Computed values

PBEsol predicts that orthorhombic PbCl2 (under 2 GPa pressure) has a Debye characteristic temperature from elastic data of 170.6 K. Experiment gives PbCl2 (orthorhombic, Pnma) at ambient pressure a Debye temperature of 148.7 K (298 K, from elastic constants, from Hill average velocities, Brillouin scattering elastic constants).
r2SCAN gives LiNbO3-type ZnTiO3 in R3c, #161 (uniaxially strained by +0.8% along [1-100]) a static dielectric constant of 34. Experimentally, unstrained ZnTiO3 (R-3) has a static permittivity of 21 (ceramic, at microwave frequency).